First-principles data

r2SCAN molecular dynamics gives the recoil ejection of GeF2 from the surface of surface obtained by adding 6.3 HF units per nm² to clean Ge(100) with p(2×2) dimer buckling (COM kick to GeF2 along the outward normal, E_recoil = 3.928 eV, 2 Ge-Ge bonds to slab, group's Ge at depth 3.38 Å from topmost atom, A_cell = 1.28 nm², T = 0 K, one run) a rise of the GeF2 (at 20.8 fs) of 0.530 Å, a rise of the GeF2 (at 43.3 fs) of 1.01 Å, a rise of the GeF2 (at 76.3 fs) of 1.51 Å, a rise of the GeF2 (at 142.3 fs) of 2.00 Å, a rise of the GeF2 (at 239.8 fs) of 2.51 Å and a rise of the GeF2 (at 314.8 fs) of 3.01 Å.